Computed values

| compound | space group | case | functional | total magnetic moment per atom [Bohr magnetons per atom] |
|---|---|---|---|---|
| ilmenite TiFeO3 | R-3, rhombohedral | +2% uniaxial strain along [0001] | PBE | 0.80 |
| GeVP3 | Pnma, orthorhombic | - | PBE | 0.40 |
| LaTiAl2O6 | P4/mmm | - | optB88-vdW | 0.10 |
| B2 MnNi | - | - | PBE | 2.21 |